{"compound": "stibioclaudetite (SbAsO3)", "space_group": "P2_1/c", "system": "lead on the antimony site (PbSb), 1 in 8", "method": "r2SCAN+D3(BJ)", "substitution energy [eV]": 1.41}
{"compound": "rhombohedral Ti4Pt4Ge3Si", "space_group": "R3m", "system": "silver on the platinum site (AgPt) (site 4 of 4), 1 in 12", "method": "HSE06 hybrid DFT", "calculated gap between filled and empty levels [eV]": 0.000}